First-principles data

Compound  Space group  Case  Functional  Remark  Result
β-Si3N4(0001) with 6.0 NH2 and 6.0 NH per nm²  -  reaction N-InMe2* + N2H4 → N-InMe(NHNH2)* + CH4 (co-reactant's ligand exchange; following N-H* + InMe3 → N-InMe2* + CH4; the grafted In is bonded to one N and two NH2 of the surface), 1.50 nm² cell  r2SCAN+rVV10  this method missed its lab check on barriers; other bonds change too  E$_{act}$ (adsorbed reactants → TS) 1.46 eV
amorphous In-Zn oxide (In:Zn = 1:2)  -  O atom (bonded to 1 In and 2 Zn; 3.73 Å from the defect) at an O vacancy holding two H (charge +2; as one H on metal and a hydroxyl; the missing O was bonded to 2 In and 2 Zn; nearest metals In at 2.1 Å, Zn at 2.1 Å, Zn at 2.4 Å, In at 2.8 Å and Zn at 3.0 Å)  r2SCAN  not checked against measurements; a learned potential made the glass; without the cell's charged background, about 0.2 eV higher per unit of positive charge; with the core hole its sign may differ  initial-state contribution to the O 1s binding energy shift from the average over O atoms in the defect-free film -0.19 eV; initial-state contribution to the O 1s binding energy shift, referenced to the same atom with no defect present 0.09 eV
amorphous In-Zn mixed oxide with a molar In-to-Zn ratio of 1:1  -  Zn atom (neighbours O at 1.95, 1.96, 2.05 and 2.18 Å; H at 1.83 Å; nearest metal Zn at 2.76 Å; 1.83 Å from the defect) at an O vacancy with one H 4.6 Å away (charge -1; as H on metal; the missing O was bonded to 3 In and 1 Zn; the metals nearest to the vacant site are In at 1.7 Å, In at 2.3 Å, In at 2.5 Å, In at 2.5 Å and Zn at 3.5 Å)  HSE06 on r2SCAN geometries  such values missed their lab check; a learned potential made the glass; it may ionize in a larger cell; metals trap two of the electrons, and in HSE06 such forms are almost never as stable as charge +1  ⁶⁷Zn quadrupolar coupling constant C_Q -11.5 MHz; electric field gradient asymmetry parameter 0.80
amorphous In-Zn mixed oxide with a molar In-to-Zn ratio of 1:3  -  Zn atom (bonded to 5 O; 3.68 Å from the defect) at an O vacancy with one H 2.4 Å away (charge -1; as H on metal; the missing O was bonded to 1 In and 3 Zn; the metals nearest to the vacant site are In at 1.7 Å, Zn at 1.8 Å, Zn at 2.0 Å, Zn at 2.3 Å and In at 3.3 Å)  LAK on r2SCAN geometries  such values missed their lab check; a learned potential made the glass; it may ionize in a larger cell; metals trap two of the electrons, and in HSE06 such forms are almost never as stable as charge +1  ⁶⁷Zn quadrupolar coupling constant C_Q 12.1 MHz
oxidative addition IrCl(CO)$_{2}$(g) + CH$_{4}$(g) → IrH(CH$_{3}$)Cl(CO)$_{2}$(g)  -  -  CCSD(T)//ωB97X-D3(BJ)  the same calculation in ωB97M-V missed its lab check on activation energies; its basis overbinds saddles with such heavy atoms, so the barrier is probably too low  H(TS) − H(separated reactants) at 298 K on the singlet (S = 0) surface 35.1 kJ mol⁻¹
Ga-doped antipolar orthorhombic Pbca ZrO$_{2}$ with 6.25% Ga on the cation sites and 1.56% charge-compensating O vacancies on the O sites  -  in-plane lattice fixed to the polar phase's (001) plane at +1% biaxial strain, most stable orientation of this phase, one Zr$_{30}$Ga$_{2}$O$_{63}$ special quasirandom structure  HSE06 on r2SCAN+rVV10 geometries  not checked against measurements  highest occupied level relative to that of the polar Pca2_1 film, aligned at the anions -0.02 eV; conduction-band offset relative to the polar Pca21 film (anion-aligned) 0.08 eV
(0001) face of ruthenium with 25% of its hcp hollows filled by oxygen in a 2×2 superstructure  -  intact adsorbed NH, areal coverage of 0.99 per square nanometer  r2SCAN on r2SCAN+rVV10 geometries  -  adsorbate-modified work function 4.98 eV
the aqueous oxidation of the Si-Si bond of SiF3-SiH2PH2 (a cluster model of phosphorus-doped silicon) by HO2⁻  -  3 further explicit waters, etchant at 1 mol/L, multistep oxidation  ωB97M-V/C-PCM//B3LYP-D4  this method missed its lab check  ΔG‡(25 °C, largest rise from reactants or any earlier minimum) 39.2 kJ mol⁻¹; log10 of the Eyring rate constant per bond (s⁻¹) at 25 °C and 1 M etchant 5.9
a-InGaZnO$_{4}$ obtained at a quenching rate of 3 K ps⁻¹  -  O atom (bonded to 1 In, 1 Ga and 2 Zn; 2.81 Å from the defect) at an O vacancy (charge +2; the missing O was bonded to 1 Ga and 2 Zn; nearest metals Zn at 2.2 Å, Ga at 2.7 Å, Zn at 2.8 Å, Zn at 3.0 Å and Ga at 3.5 Å)  LAK on r2SCAN geometries  such values missed their lab check; a learned potential made the glass; includes a lasting rearrangement of the glass  ¹⁷O quadrupole coupling C_Q (eQV_zz/h) 3.84 MHz
decomposition of surface-bound RhF$_{6}$ to surface-bound RhF$_{5}$ and F on Rh(111) with 15.9 coadsorbed Zn atoms per nm²  -  in-plane cell area 1.01 nm²  RPBE//rev-vdW-DF2  it may split as it lands; further bonds break past the saddle  transition-state energy relative to the adsorbed reactant 0.23 eV
m-zirconia  -  N in an interstitial position (N$_\text{i}$), total magnetic moment 0 μB for q = -1 and 1 μB for q = -2  HISS  a lower electronic state was found; one charge is never the lowest (negative U); one vibration describes it poorly; the carrier changes its orbital on the way; the host also self-traps holes; such barriers missed their lab check, and real ones can be far lower  classical barrier for hole capture at charge state -2 (configuration-coordinate diagram) 1.12 eV
a 5-atom Zn cluster on bare MgO(100)  -  lowest form found, unreacted with the surface  PBEsol  the same calculation in r2SCAN+rVV10 missed its lab check; a larger cell may hold a lower, longer shape  energy released per atom when isolated adatoms aggregate into the cluster (positive if exothermic) 0.36 eV; reaction energy for cluster(N) → cluster(N−1) + isolated adatom, all adsorbed 0.35 eV; energy per atom relative to the bulk metal 1.03 eV; average binding energy per atom of the supported cluster, free-atom reference (positive = bound) 0.55 eV; binding energy relative to separate adsorbed clusters of 3 and 2 atoms (positive if bound) 1.00 eV
amorphous In-Ga mixed oxide with a molar In-to-Ga ratio of 2:1  -  O atom (bonded to 2 In and 1 Ga; to 3 In and 1 Ga without the defect; 2.74 Å from the defect) at an O vacancy holding two H (charge +2; as one H on metal and a hydroxyl; the missing O was bonded to 1 In and 2 Ga; nearest metals Ga at 2.0 Å, Ga at 2.1 Å, In at 2.4 Å, In at 3.0 Å and Ga at 3.7 Å)  r2SCAN  such values missed their lab check; a learned potential made the glass  ¹⁷O quadrupole coupling C_Q (eQV_zz/h) 5.21 MHz; electric field gradient asymmetry parameter 0.53
first transition state in the aqueous acid hydrolysis of the Si-O bond of Si(OH)F$_{2}$-OSiH$_{3}$ (a cluster model of SiO$_{2}$) with H$_{3}$O⁺  -  6 further explicit waters, etchant at 1 mol/L, associative path; at this point: Si-O forms  ωB97M-V/SMD//B3LYP-D4  -  Wiberg bond order (WBO) of the silicon–oxygen bond to the leaving group 0.73; central Si atomic charge (IAO) 2.01 e; IAO charge on the leaving O -1.01 e; Wiberg bond index (WBI) for the incipient Si–O bond 0.21
substitutional Co on Al sites at the RuAl(110)/TaN(0001) interface (WC-type TaN, Ta-terminated)  -  area per solute 1.51 nm², supercell with 6:10 surface cells, rotation angle 24.7°, in-plane strains in TaN of 1.6% and -0.5%  RPBE  the same calculation in r2SCAN missed its lab check; an idealized interface, with no sites tried inside the TaN; the conductor would break within itself first  solute-induced change in the work of separation per solute atom in the Rice-Wang model, solute on the RuAl side after fracture (negative = embrittling) 0.45 eV
Al2O3 on GaN(0001)  -  Ga atom (bonded to 2 O at 1.84 to 1.97 Å and 2 N at 1.94 to 1.95 Å; 2.1 Å from the defect's centre; 0.3 Å into the GaN from the interface at the Ga face (0001) of GaN) at interstitial H (charge +1; 1.3 Å into the GaN from the interface at the Ga face (0001) of GaN) in a stack  HSE06 ΔSCF  atoms' shifts narrowly missed their lab check; one small model of the interface; the glass has partly ordered  ΔBE (Ga 2p, same atom, with defect minus without) 1.01 eV
orthorhombic ordered Mg$_{0.5}$Zn$_{0.5}$O  Pmc2$_{1}$  Sn at the Mg position (SnMg), chemically ordered alloy  DD-RSH-CAM  a charge may not be stable  zero-phonon line for hole capture in charge state +1 4.34 eV; Franck–Condon shift for hole capture at charge +1 0.94 eV; mean phonon energy ħω for hole capture at q = +1 74 meV; S (Huang–Rhys, lower bound) for h⁺ capture at q = +1 12.8; classical hole capture barrier from the configuration coordinate diagram (initial charge +1) 3.05 eV; emission peak energy for radiative hole capture in charge state +1 3.39 eV
zircon (ZrSiO$_{4}$)  -  Li at the Si position (LiSi), chemical potentials referenced to the elemental phases  HSE06  not converged with the cell's size; not checked against measurements  ΔE$_{f}$(q = +3) with the Fermi energy at the VBM 5.66 eV
gas-phase formation of Sn(NH$_{2}$NH)(CH$_{3}$)$_{3}$ and CH$_{4}$ from Sn(CH$_{3}$)$_{4}$ and N$_{2}$H$_{4}$ by protonolysis  -  -  ωB97X-D3(BJ)  -  bond length r(Sn–C) (reactant 1, reacting bond) 2.14 Å; Mayer's bond order for the reacting tin-carbon bond in the first-listed reactant 1.02; Hirshfeld atomic charge on tin in reactant 1 0.52 e; H–N interatomic distance for the bond undergoing reaction in the second reactant 1.02 Å; H-N Mayer BO (reacting bond, reactant 2) 0.99
reaction Si(SiH$_{3}$)(OH)$_{2}$-SiH$_{3}$ + H2O (Si-Si cleavage, aqueous, Si cluster model)  -  direct mechanism in pure water, no adduct, 4 extra explicit H2O  LC-ωPBE-D3(BJ)/SMD//B3LYP-D4  this method missed its lab check  ΔG of the reactant complex vs. separated reactants (25 °C) 14.8 kJ mol⁻¹; ΔG(TS1) vs. separated reactants (Si-O forms, Si-Si breaks, H transfer, 25 °C) 102.1 kJ mol⁻¹; G(intermediate) − G(separated reactants) at 25 °C (bond broken, new group on the center) 86.8 kJ mol⁻¹; relative Gibbs energy of the post-reaction complex (25 °C, separated reactants as zero) -80.9 kJ mol⁻¹
reaction ZrCp2Cl2* + Al(CH3)3* → ZrCp2Cl* + Al(CH3)3Cl* on Al-terminated D023-ZrAl3(110)  -  -  harmonic transition-state theory on optB88-vdW//rev-vdW-DF2  the same calculation in rev-vdW-DF2 missed its lab check on barriers; the path may rise further; only an estimate, as no saddle converged  log10 of the forward rate coefficient in s⁻¹ per surface site at 200 °C, for unit coverages of the reactants 9.3; log10 of the forward rate coefficient in s⁻¹ per surface site at 300 °C, for unit coverages of the reactants 10.1; log10 of the forward rate coefficient in s⁻¹ per surface site at 400 °C, for unit coverages of the reactants 10.6; log10 of the reverse reaction rate per site in s⁻¹ at unit coverages and 300 °C 9.4
MgF$_{2}$ surface with (110) orientation  -  reaction Mg(dmae)* + F* → Mg vacancy + MgF(dmae)(g) (dmae = 2-dimethylaminoethoxide) at a top Mg atom (originally bonded to 5 F), surface area of 1.58 nm² per cell  rev-vdW-DF2//r2SCAN+rVV10  not checked against measurements  ΔE$_{des}$ of the etch product 5.73 eV
MoSi2  I4/mmm  Cr on Si's site, rich limits set by the pure elements or spontaneous vacancies, ignoring other compounds  optB86b-vdW on r2SCAN geometries  not checked against measurements; may not be converged with the cell's size  solution energy of Cr under Mo-rich conditions, relative to bulk Cr 1.74 eV; solution energy of Cr under Si-rich conditions, relative to bulk Cr 2.43 eV
amorphous In-Ga mixed oxide with a molar In-to-Ga ratio of 1:2  -  Ga atom (bonded to 4 O; 3.82 Å from the defect) at an O vacancy holding one H (charge -1; as H on metal; the missing O was bonded to 1 In and 2 Ga; nearest metals Ga at 1.6 Å, In at 1.7 Å, Ga at 2.1 Å, Ga at 3.2 Å and Ga at 3.8 Å)  r2SCAN  not checked against measurements; a learned potential made the glass; metals trap two of the electrons, and in HSE06 such forms are almost never as stable as charge +1; without the cell's charged background, about 0.2 eV higher per unit of positive charge; with the core hole its sign may differ  initial-state contribution to the Ga 1s binding energy shift from the average over Ga atoms in the defect-free film 0.32 eV; initial-state contribution to the Ga 1s binding energy shift, referenced to the same atom with no defect present -0.03 eV
Cu$_{2}$O(111) slab with 9.7 HBr per nm² adsorbed on its originally bare surface  -  reaction HBr(g) → HBr(surface, split or whole), surface area of 1.24 nm² per cell  r2SCAN+rVV10  not checked against measurements; a rebuilt layer, which a real surface needn't reach  mean ΔE$_{rxn}$ from zero up to this coverage -1.53 eV; average reaction energy from 7.3 per nm² to this coverage -0.90 eV
cubic ordered Ga$_{0.25}$Al$_{0.75}$P  P-43m  Ir at the Al position (IrAl), chemically ordered alloy  G0W0@r2SCAN + r2SCAN relaxation energies  spin-orbit coupling matters here, and is left out; less sure for a partly filled d or f shell; a doubtful quasiparticle; not converged with the cell's size; not checked against measurements  charge-state transition level (0/+1) referenced to the VBM 1.14 eV
cubic OsAl  Pm-3m  Ir at the Al position (IrAl), chemical-potential range limited by precipitation of the pure elements or by vacancies forming spontaneously, without other compounds as competing phases  optB86b-vdW on r2SCAN geometries  not checked against measurements  solution energy of Ir under Os-rich conditions, relative to bulk Ir 1.34 eV; solution energy of Ir under Al-rich conditions, relative to bulk Ir 2.08 eV
non-crystalline In–Ga–Zn oxide with [In]:[Ga]:[Zn] = 1:2:1  -  Ga atom (bonded to 4 O; 3.27 Å from the defect) at interstitial H (charge -1; as a hydroxyl; nearest metals Ga at 2.4 Å, Ga at 2.5 Å, In at 3.1 Å, Ga at 3.3 Å and Ga at 3.3 Å)  r2SCAN  not checked against measurements; a learned potential made the glass; metals trap two of the electrons, and in HSE06 such forms are almost never as stable as charge +1; includes a lasting rearrangement of the glass; without the cell's charged background, about 0.2 eV higher per unit of positive charge; with the core hole its sign may differ  initial-state contribution to the Ga 1s binding energy shift from the average over Ga atoms in the defect-free film -0.16 eV; initial-state contribution to the Ga 1s binding energy shift, referenced to the same atom with no defect present 0.07 eV
interstitially incorporated B in amorphous Hf$_{41}$Si$_{11}$N$_{48}$  -  largest-void insertion with ionic relaxation, mean of the per-site values  RPBE on r2SCAN geometries  the same calculation in r2SCAN missed its lab check; a learned potential made the glass; single hops understate the barrier to diffusion  lowest single-hop migration barrier 0.82 eV; solution energy at the transition state of the lowest-barrier hop (bulk B reference) 1.40 eV
hexagonal InP (indium phosphide)  P6$_{3}$mc  wurtzite, (0001)[2-1-10] shear, all other stress components relaxed  r2SCAN  -  shear force per unit deformed area at 1.4% shear strain 0.39 GPa; shear force per unit deformed area at 3.5% shear strain 0.98 GPa; shear force per unit deformed area at 7% shear strain 1.93 GPa; shear force per unit deformed area at 10.5% shear strain 2.83 GPa; shear force per unit deformed area at 14% shear strain 3.64 GPa; shear force per unit deformed area at 17.5% shear strain 4.35 GPa
amorphous hydrogenated silicon carbide (a-SiC:H) containing 42 at.% hydrogen (Si$_{40}$C$_{44}$H$_{60}$ model)  -  reaction Si-H + H2S → Si-SH + H2 of one molecule with one Si-H bond, scissile bond 1.49 Å, one site picked for low product energy, Si reaction center bound to 1 H and 3 C, departing H bound to 1 Si  r2SCAN+rVV10  this method missed its lab check on reaction energies; the glass is a bond-switching model  Δ$_{r}$G at 25 °C and gas partial pressures of 1 bar each, with the by-product released as a gas -0.68 eV; Δ$_{r}$G at 400 °C and gas partial pressures of 1 bar each, with the by-product released as a gas -0.56 eV; Δ$_{r}$G at 900 °C and gas partial pressures of 1 bar each, with the by-product released as a gas -0.46 eV
gaseous Hf(vinyl)(OMe)3  -  name: trimethoxo(vinyl)hafnium  binary-encounter-Bethe (BEB) theory on Hartree-Fock orbitals with an ωB97M-V threshold  not checked against measurements  total electron ionization cross section at 10 eV 0.162 Å²; total electron ionization cross section at 12 eV 0.839 Å²